DFT results

metathesis reaction WO2(CH3)Cl + Al(CH3)3 → WO2(CH3)2 + Al(CH3)2Cl in the gas phase / ωB97X-D3(BJ) / W–C internuclear separation for the new bond in the first-listed product 2.11 Å / first-product Mayer bond order for the newly created W–C bond 1.04 / partial atomic charge (Hirshfeld) on W in product 1 0.80 e / length of the new aluminum–chlorine bond in the second reaction product 2.11 Å / Mayer's bond order for the new aluminum-chlorine bond in the second-listed product 1.14 / Hirshfeld (stockholder) charge on the second product's Al atom 0.58 e
ferroelectric orthorhombic hafnium dioxide, fluorine–aluminum complex (F_{O}–Al_{Hf}), charge -1, spin 1/2, on the O site with 3 Hf at a mean 2.10 Å, about C1 symmetry, nucleus: Hf with 6 O at 2.05 to 2.38 Å and 1 F at 2.47 Å, with the most spin / HSE (remark: hardly checked against measurements for such a metal; this charge is never the stable one; the electron may be partly the host's own; the orbital term is left out, and may be large; the isotropic part lacks core polarization) / Hf-177 isotropic HFCC 15.4 MHz / ¹⁷⁷Hf dipolar HFC A_dip (A∥ = A_iso + 2A_dip) 6.52 MHz
CF3C(O)O adsorbed on Ir(111) with an O precoverage of 5.8 nm⁻², supercell area of 1.03 nm² / rev-vdW-DF2 / shortest adsorbate-to-substrate O–Ir bond distance 2.11 Å / O–C bond length in the adsorbate 1.26 Å / d(C–C) in the adsorbate 1.55 Å / maximum C-F bond length within the adsorbate 1.35 Å
3C-carborundum, manganese substitutional on silicon (Mn_{Si}), 3C polytype, charge 0, spin 3/2, about Cs symmetry, nucleus: Si with 4 C at 1.88 to 1.89 Å, 3.09 Å from the atom with the most spin, mean of 2 alike, the lower in isotropic coupling's size of 2 such / HSE (remark: the isotropic part lacks core polarization) / ²⁹Si isotropic hyperfine coupling constant -10.4 MHz / anisotropic HF interaction constant b for ²⁹Si (defined by A∥ = a + 2b) -0.75 MHz
β-trisilicon tetranitride (space group No. 176), palladium substitutional on silicon (Pd_{Si}), charge -1, spin 3/2, about Cs symmetry, nucleus: N with 2 Si at 1.66 to 1.67 Å and 1 Pd at 2.01 Å, 2.01 Å from the atom with the most spin, mean of 2 alike / r2SCAN on HSE06 geometries (remark: the ground state is unsure) / quadrupolar coupling constant CQ for nitrogen-14 -2.04 MHz / Voronoi spin population of the atom 0.257 electrons
gaseous PMe2(SiMe3), name: dimethyl(trimethylsilyl)phosphine / ωB97M-V without VV10//ωB97X-D3(BJ) / μ_tot 1.27 D
amorphous In-Ga-Zn-O (In:Ga:Zn = 2:1:2), O atom (bonded to 1 In, 1 Ga and 2 Zn; 3.53 Å from the defect) at interstitial H (charge +1; as a hydroxyl; nearest metals Zn at 2.4 Å, Zn at 2.4 Å, In at 2.5 Å, In at 2.6 Å and Ga at 2.7 Å) / LAK on r2SCAN geometries (remark: such values missed their lab check; a learned potential made the glass) / ¹⁷O C_Q -1.19 MHz
amorphous Ga2O3 (a-Ga2O3), O atom (bonded to 3 Ga at 1.81 to 1.99 Å), defect-free quenched configuration #8 / r²SCAN (remark: such values missed their lab check; a learned potential made the glass) / ¹⁷O C_Q 3.54 MHz / EFG asymmetry parameter η 0.23
reaction of In(CH3)2(NH2) with NH3 to form In(CH3)(NH2)2 and CH4 in the gas phase / transition-state theory with Eckart tunneling on r2SCAN-D4//ωB97X-D3(BJ) (remark: the same calculation in ωB97M-V missed its lab check on rates) / log10 rate constant (cm3 molecule-1 s-1, 100 °C, high-P limit) -23.5 / log10 rate constant (cm3 molecule-1 s-1, 200 °C, high-P limit) -21.6 / log10 rate constant (cm3 molecule-1 s-1, 300 °C, high-P limit) -20.2 / log10 rate constant (cm3 molecule-1 s-1, 400 °C, high-P limit) -19.1
sinoite (disilicon dinitride oxide), fluorine–fluorine complex (F_{O}–F_{O}), charge -1, spin 1/2, about Cs symmetry, nucleus: N with 3 Si at 1.71 to 1.80 Å, 1.8 Å from the atom with the most spin, mean of 2 alike / PBEsol on HSE06 geometries (remark: this charge is never the stable one) / ¹⁴N isotropic hyperfine coupling constant 19.2 MHz / ¹⁴N anisotropic hyperfine constant b (A∥ = a + 2b) 2.13 MHz / quadrupolar coupling constant CQ for nitrogen-14 -2.09 MHz / Voronoi spin population of the atom 0.054 electrons
breaking of the Si-O bond of Si(NH2)(OH)2-OSiH3 by HF together with HCl in water (silicon oxynitride cluster model), 1 M pre-complexed etchant, +3 explicit H2O, associative route, alternative to the lowest route found / r2SCAN-D4/SMD//B3LYP-D4 (remark: this method missed its lab check; rough, as a constrained structure stands in for a saddle) / ΔG‡(25 °C, largest rise from reactants or any earlier minimum) 42.2 kJ/mol
a free-standing (001) film of 6 cation layers cut from α-PbO2-type (Pbcn) TiO2, indexed on a 4.5 × 5.5 × 4.9 Å cell, 2×1 cell, with 5 H2O taken up on each face per 50 Å² cell / one-shot HSE06 on r2SCAN+rVV10 orbitals and geometries (remark: not checked against measurements; some molecules are loosely bound and turn easily; sensitive to the arrangement of H) / IE shift vs. bare film (from bulk Ev, avg. of both faces) -0.75 eV